Calculations on Hf4ZnAlN2 (P-6m2) with SevenNet-0 (machine-learned potential) yield a volume of 15.8 Å³ per atom.
With vdW-DF2, we obtain for CoNiGeSi3 (R3m) (+1.6% uniaxial strain along [0001], other dimensions held) a density of states within about 0.2 eV of the Fermi level of 0.304 states/eV per atom, an energy relative to the unstrained cell of 1.597 meV/atom and a uniaxial stress, positive in tension of 2.030 GPa.
Calculations on Zr2CB (P4mm) with vdW-DF2 yield a formation energy of -0.66 eV per atom.
Calculations on PdNi3Si4 (Amm2) (+2% biaxial strain in the (100) plane, other dimensions held) with vdW-DF-cx yield a density of states within about 0.2 eV of the Fermi level of 0.297 states/eV per atom.